{"formula": "the aqueous oxidation of the Ge-Si bond of Ge(OH)2F-SiH3 (a cluster model of SiGe) by H2O2", "case": "3 further explicit waters, etchant at 1 mol/L, multistep oxidation", "xc": "LC-ωPBE-D3(BJ)/SMD//B3LYP-D4", "remark": "this method missed its lab check", "free energy of the pre-reaction complex with respect to the isolated reactants at 25 °C [kJ/mol]": 22.5, "relative Gibbs free energy of Int1 (bond unbroken, 25 °C, separated reactants = 0) [kJ/mol]": 40.8, "free energy of the second transition state (Ge–Si bond breaking and hydrogen transfer) with respect to the isolated reactants at 25 °C [kJ/mol]": 51.9, "free energy of INT2 (bond broken, no replacement group bound) with respect to the isolated reactants at 25 °C [kJ/mol]": 7.3, "Gibbs energy of the third intermediate relative to the separated reactants (with the bond broken and nothing in its place, 25 °C) [kJ/mol]": -6.2, "Gibbs energy of the fourth transition state relative to the separated reactants (Ge-O forms, O-O breaks and 3 H transfers, 25 °C) [kJ/mol]": 100.4}
{"formula": "the gas-phase reaction Mo(cyclo[CH2CHCHCHCHCHCH])(CO)2 + SiH3NHSiH3 → MoH(cyclo[CH2CHCHCHCHCHCH])(N(SiH3)2)(CO)2", "case": "second reactant: a molecular model of an imide bridge; surface modeled: silicon nitride", "xc": "r2SCAN-D4//ωB97X-D3(BJ)", "remark": "not checked against measurements", "activation enthalpy ΔH‡ at 298 K for the singlet pathway from isolated reactants [kJ/mol]": -18.6}
{"formula": "H2PO4⁻ attack on an In(OH)2(H2O)-OIn(OH)2(H2O) cluster representing In2O3 with In–O bond rupture in aqueous medium", "case": "1 M etchant, 3 more waters treated explicitly, bond from the metal to the incoming group forms first", "xc": "LC-ωPBE-D3(BJ)/SMD//B3LYP-D4", "remark": "this method missed its lab check; the change with temperature is unreliable; the metal has fewer neighbors than in many solids, so may react far more easily than its film; the metal may hold too few waters; ωB97M-V's barriers on metals are below measured ones; forms with a further bridge, which can be much lower, were left out", "decadic logarithm of the Eyring–Polanyi rate per bond in s⁻¹ at 80 °C with etchant at 1 mol dm⁻³": 5.9, "decadic logarithm of the Eyring–Polanyi rate per bond in s⁻¹ at 160 °C with etchant at 1 mol dm⁻³": 7.1}
{"formula": "clean (-111) face of HfO2 in the monoclinic phase", "xc": "r2SCAN ΔSCF on r2SCAN+rVV10 geometries", "remark": "its lab check passed, but had no case like this", "O 1s binding energy (interior line, about 4 Å deep, referenced to the vacuum level, calibrated to one measured line) [eV]": 535.48}
{"formula": "[In(NO3)(OH)(H2O)4]+ (solvent: water)", "case": "octahedral, singlet, ligand bound by 1 O; ligand, in any protonation state: nitrate", "xc": "B3LYP-D4/C-PCM with no outer waters", "maximum harmonic vibrational wavenumber [cm-1]": 3803}
{"formula": "ZnTe", "sg": "F-43m", "case": "interstitial Ti", "xc": "HSE06", "remark": "a lower state may be missing; this method missed its lab check on levels", "zero-phonon line energy E_ZPL for capture of an electron by the defect with charge +2 [eV]": 1.43, "Franck–Condon relaxation energy on electron trapping by the +2 charge state [eV]": 0.14, "⟨ħω⟩ (e⁻ capture, initial q = +2) [meV]": 21, "HR factor S, lower limit (e⁻ capture, charge state +2)": 6.9, "classical ΔEb for nonradiative electron capture at charge +2 [eV]": 2.87, "PL band maximum ħω_max for radiative capture of a CBM electron in charge state +2 [eV]": 1.28}
{"formula": "amorphous In-Ga-Zn oxide (In:Ga:Zn = 1:1:2)", "case": "O atom (bonded to 2 In and 2 Zn; 2.50 Å from the defect) at an O vacancy (charge 0; the missing O was bonded to 2 In and 2 Zn; nearest metals Zn at 1.7 Å, In at 2.0 Å, In at 2.1 Å, Zn at 2.4 Å and In at 3.2 Å)", "xc": "HSE06 on r2SCAN geometries", "remark": "such values missed their lab check; a learned potential made the glass", "¹⁷O quadrupolar coupling constant C_Q [MHz]": 1.80}
{"formula": "Mo3Si", "sg": "Pm-3n", "case": "Si vacancy defect (Vac_Si)", "xc": "RPBE + transition-state theory with r2SCAN vibrations", "remark": "the same calculation in r2SCAN missed its lab check on diffusion in compounds; an unusually large prefactor, for which the harmonic approximation is untested", "log10 Dd (Dd in cm²/s, diffusivity of the defect itself, T = 300 °C)": -34.7}
{"formula": "a free-standing (001) film of 8 cation layers cut from polar orthorhombic (Pca21) ZrO2", "case": "polar axis c, in-plane lattice relaxed, with areas as cut, bare, faces named by its polarization as cut", "xc": "PBEsol on r2SCAN+rVV10 geometries", "remark": "not checked against measurements; the film left that phase as it relaxed, and what it became depends on the search", "slab energy in excess of the bulk crystal divided by the total area of both surfaces [J/m²]": 1.160, "relative energy with the bulk monoclinic (P21/c) phase set to zero [meV per cation]": 293.9, "difference in vacuum energy level, positively poled face minus negatively poled face [eV]": 0.00}
{"formula": "AsIn", "sg": "F-43m", "case": "Ti on In's site at the intrinsic stacking fault on (111), net charge +1 e", "xc": "r2SCAN (VASP)", "QTAIM charge of Ti in the site adjacent to the fault plane [e]": 1.5, "d_min(Ti–As) at the site closest to the fault plane [Å]": 2.494, "off-site shift Δr(Ti) at the site closest to the fault [Å]": 0.01, "Bader charge on Ti in the bulk-like region far from the fault [e]": 1.5, "distance from Ti to its nearest As neighbor in the bulk-like region far from the fault [Å]": 2.498, "off-center displacement of Ti far from the fault [Å]": 0.00}
{"formula": "supported Rh_2 cluster on bare RuO2(110)", "case": "minimum-energy surface-parallel geometry", "xc": "PBEsol", "remark": "the slab's magnetism may be an artefact", "smallest Rh-Rh separation within the cluster [Å]": 2.54, "d_min to surface O [Å]": 1.92, "cluster charge by Bader (QTAIM) partitioning [e]": 0.92, "μ_spin(cluster), Hirshfeld [Bohr magnetons]": 0.0, "cluster–support adhesion energy, E_adh (gas-phase cluster fixed in the adsorbed geometry as reference, positive for binding) [eV]": 6.04}
{"formula": "4H-SiC", "sg": "P63mc", "case": "B on C's site next to interstitial O, in its lowest form at each charge", "xc": "HSE06", "remark": "not checked against measurements", "relaxation volume for q = -1, EF at the VBM [Å³]": 14.2, "relaxation volume ΔV_rel of the -1 charge state, Fermi energy at the conduction band edge [Å³]": 13.9, "change in formation energy per unit tensile biaxial strain in the (001) plane for charge state -1 with the Fermi level at the valence band maximum [meV/%]": -430, "minimum ∂E_form/∂ε over orientations, uniaxial tension along [100] with lateral relaxation, charge state -1, Fermi level at Ev [meV/%]": -227, "strain coefficient of the formation energy (tension positive) for uniaxial loading along [100] with free lateral relaxation, most positive over orientations, charge -1, Fermi level at EV [meV/%]": -56}